Crystal  Space group  Theory  Valence spin splitting [meV]  Valence spin splitting coefficient α [eV Å]  Conduction spin splitting [meV]  Conduction spin splitting coefficient α [eV Å]
LiAcZr₂N₄  Cmcm  r2SCAN + spin-orbit coupling  0.00  0.00  0.00  0.00
KSc(SeO₃)₂  Pnma  r2SCAN + spin-orbit coupling  0.00  0.00  0.00  0.00
Rb2KYF6  Fm-3m  r2SCAN + spin-orbit coupling  0.00  0.00  0.00  0.00
kyawthuite (bismuth antimonate)  -  r2SCAN + spin-orbit coupling  0.00  0.00  0.00  0.00
C₁₁H₁₁N₃O₄  P1̄  r2SCAN + spin-orbit coupling  0.00  0.00  0.00  0.00
lutetium(III) bromide  R3̄  r2SCAN + spin-orbit coupling  0.00  0.00  0.00  0.00
Y3O3Te  R-3  r2SCAN + spin-orbit coupling  0.00  0.00  0.00  0.00
RbCaPO4  P21/m  r2SCAN + spin-orbit coupling  0.00  0.00  0.00  0.00